RuZn2 (I41/amd) was studied in DFT-r2SCAN, where its unscreened intraband plasma energy equals 3.44 eV, its smallest principal value of unscreened ħω_p equals 2.02 eV, its energy of the lowest plasmon mode equals 15.67 eV, its total solar absorptance of an opaque surface equals 48 %, its light transmittance τ_v of a 10 nm layer equals 27 % and its hyperbolic window width equals 0.00 eV.

Within DFT-r2SCAN, TiWNi14 (P4/mmm) is found to have a spontaneous magnetization of 0.31 T and a spin polarization at E_F of -84 %.

La4NiB14 (P4/mnc) was studied in DFT-r2SCAN, where its interband imaginary permittivity ε″ at 0.5 eV equals 73, its interband imaginary permittivity ε″ at 0.75 eV equals 35, its interband imaginary permittivity ε″ at 1 eV equals 23, its interband imaginary permittivity ε″ at 1.25 eV equals 17, its interband imaginary permittivity ε″ at 1.5 eV equals 13 and its interband imaginary permittivity ε″ at 2 eV equals 9.9.

Within DFT-r2SCAN, LaFe2Al10 (Cmcm) is found to have a V/N of 16 Å^3/atom.

Li2PdF4 (P21/c) was studied in DFT-r2SCAN, where its splitting of the top two valence bands equals 0.00 eV.

Within DFT-r2SCAN, ZrTi3N4 (Pm-3m) is found to have a CIELAB lightness L* of 88, a CIELAB a* of -6, a b* of 59 and a C* (CIELAB color) of 60.

Within r2SCAN+rVV10, CsLuAgTe3 (Cmcm) is found to have a CIELAB lightness L* of 46, a CIELAB a* of -3, a b* of -16 and a C* (CIELAB color) of 17.

Cs6Au2O (P21/c) was studied in DFT-r2SCAN, where its V/N equals 50 Å^3/atom.

Within r2SCAN shifted to the HSE06 gap + spin-orbit coupling, Ba2ZnUO6 (Fm-3m) is found to have a long-wavelength refractive index of 2.04, a high-frequency relative permittivity of 4.18, an index of refraction at 589 nm of 2.09, an Abbe number V_d of 32, an absorption threshold for vertical transitions at α = 1 μm⁻¹ of 3.94 eV and a computed absorption onset energy minus bandgap of 0.64 eV.

TiNb3Al2C2 (P3m1) was studied in DFT-r2SCAN, where its interband imaginary permittivity ε″ at 0.5 eV equals 48, its interband imaginary permittivity ε″ at 0.75 eV equals 29, its interband imaginary permittivity ε″ at 1 eV equals 26, its interband imaginary permittivity ε″ at 1.25 eV equals 25, its interband imaginary permittivity ε″ at 1.5 eV equals 22 and its interband imaginary permittivity ε″ at 2 eV equals 15.

Within DFT-HSE06, Mg(ClO4)2 (P21/c) is found to have a computed minimum direct energy gap of 7.91 eV and a computed band gap including spin-orbit coupling of 7.87 eV.

Within DFT-r2SCAN, SrMg(SO4)2 (R-3) is found to have a ∂E_g/∂p of 108 meV/GPa, a computed change in band gap per unit volumetric strain of -6.76 eV, a computed volume deformation potential of the minimum direct band gap of -6.51 eV and a bulk modulus under hydrostatic loading of 62.4 GPa.